First-principles data

## tetragonal Pd9CuBi2 in P4/mmm, tetragonal, neutral vacancy on the bismuth sublattice, supercell size: 24 atoms, reference: pure elements
DFT-PBEsol results
defect formation energy: 3.0 eV

## Sn2PtS6, neutral vacancy on the sulfur sublattice (next to 1 Pt and 2 Sn) in a sheet, supercell size: 27 atoms, reference: pure elements
DFT-PBEsol results
defect formation energy: 2.0 eV

## LiTl2SbCl6 in C2/m, neutral Tl vacancy, 30-atom cell, from the pure elements
DFT-r2SCAN results
defect formation energy: 2.4 eV

## tetragonal Y2Ir4GeSi3 in P-4m2, tetragonal, neutral vacancy on the iridium sublattice (site 2 of 3), supercell size: 30 atoms, reference: pure elements
DFT-PBEsol results
defect formation energy: 2.5 eV

## monoclinic Sr3YPd8 in Cm, monoclinic, neutral vacancy on the palladium sublattice (site 3 of 4), supercell size: 36 atoms, reference: pure elements
rev-vdW-DF2 results
remark: doubtful: it includes the strain energy of another functional's geometry
defect formation energy: 1.9 eV

## tetragonal LaMn4Al8 in I4/mmm, tetragonal, neutral interstitial manganese, supercell size: 26 atoms, reference: pure elements
DFT-HSE06 results
remark: not the ground state; doubtful: it includes the strain energy of another functional's geometry
defect formation energy: 4.1 eV

## monoclinic Sr5Ga9 in C2/m, monoclinic, neutral vacancy on the strontium sublattice (18-fold site), Sr-rich limit, 42-atom supercell
DFT-PBEsol results
defect formation energy: 1.5 eV

## CsKSiH6 in F-43m, neutral Cs vacancy, 72-atom cell, from the pure elements
r2SCAN+D3(BJ)-ATM results
defect formation energy: 4.1 eV